Compound & Symmetry & Functional & Lattice constant a [Å] & Lattice constant c [Å] & Density [g/cm³] & Mean distance to the nearest neighbour [Å] \\
\hline
InGa$_5$AlSb$_7$ & #160 & r2SCAN & 4.383 & 75.25 & 5.343 & 2.667 \\